Calculated properties

| crystal | symmetry | system | theory | remark | energy of substitution [eV] |
|---|---|---|---|---|---|
| TiMo3S7Se | Pm, monoclinic | Te substituting for S (site 6 of 7), 1 out of 28 | LDA | doubtful: it includes the strain energy of another functional's geometry | 1.52 |
| Gd2Sn2O7 | Fd-3m | Si substituting for O (next to 4 Gd), 1 in 28 | SevenNet-0 (machine-learned potential) | - | 11.69 |
| ScWF6 | Fm-3m, cubic | Ta substituting for W, 1 out of 4 | BEEF-vdW | doubtful: a missing or small moment may come from starting with too little spin, or none | -3.27 |
| CrCu7 | Fm-3m | Fe substituting for Cr, 1 in 4 | LDA | doubtful: it includes the strain energy of another functional's geometry | -0.44 |